crystal	space group	method	result
Cr4Zr3NbF24 (chromium zirconium niobium fluoride)	Pm	r2SCAN+U	mean Bader basin volume (Cr) 10.5 Å³; mean Bader basin volume (Zr) 9.9 Å³; mean Bader basin volume (Nb) 10.7 Å³; mean Bader basin volume (F) 16.7 Å³
intermetallic Sc3Al5	Pnma	DFT-r2SCAN	mean Bader basin volume (Sc) 12.4 Å³; mean Bader basin volume (Al) 22.4 Å³
intermetallic PdCuAg14	Amm2	DFT-r2SCAN	mean Bader basin volume (Pd) 17.7 Å³; mean Bader basin volume (Cu) 13.6 Å³; mean Bader basin volume (Ag) 17.0 Å³
IrZn2Si (iridium zinc silicide)	P6_3/mmc	DFT-r2SCAN	mean Bader basin volume (Ir) 23.1 Å³; mean Bader basin volume (Zn) 12.3 Å³; mean Bader basin volume (Si) 11.1 Å³
intermetallic Y2Pd9Sn	P4/mmm	DFT-r2SCAN	mean Bader basin volume (Y) 13.2 Å³; mean Bader basin volume (Pd) 17.7 Å³; mean Bader basin volume (Sn) 15.6 Å³
Ba2In3Ga5	P-4m2	DFT-r2SCAN	mean Bader basin volume (Ba) 27.8 Å³; mean Bader basin volume (In) 27.8 Å³; mean Bader basin volume (Ga) 23.0 Å³
C3H10I3NO3Pb	C2	r2SCAN+rVV10	mean Bader basin volume (N) 12.0 Å³; mean Bader basin volume (H) 4.3 Å³; mean Bader basin volume (Pb) 26.8 Å³; mean Bader basin volume (C) 7.5 Å³; mean Bader basin volume (O) 18.8 Å³; mean Bader basin volume (I) 51.3 Å³
intermetallic Sr2PaScBi4	P2/m	r2SCAN+rVV10	mean Bader basin volume (Sr) 21.2 Å³; mean Bader basin volume (Pa) 24.5 Å³; mean Bader basin volume (Sc) 13.6 Å³; mean Bader basin volume (Bi) 47.2 Å³
Ru2ZnGa2	P4/mbm	DFT-r2SCAN	mean Bader basin volume (Ru) 17.2 Å³; mean Bader basin volume (Zn) 13.3 Å³; mean Bader basin volume (Ga) 12.5 Å³
NaTlPb2Cl6 (sodium thallium lead chloride)	R3	r2SCAN+rVV10	mean Bader basin volume (Na) 9.8 Å³; mean Bader basin volume (Tl) 33.2 Å³; mean Bader basin volume (Pb) 24.9 Å³; mean Bader basin volume (Cl) 34.7 Å³
intermetallic CaYZnGa	F-43m	DFT-r2SCAN	mean Bader basin volume (Ca) 14.1 Å³; mean Bader basin volume (Y) 18.4 Å³; mean Bader basin volume (Zn) 27.7 Å³; mean Bader basin volume (Ga) 32.7 Å³
intermetallic Mg2TaIr3	Cmmm	DFT-r2SCAN	mean Bader basin volume (Mg) 4.8 Å³; mean Bader basin volume (Ta) 11.8 Å³; mean Bader basin volume (Ir) 23.3 Å³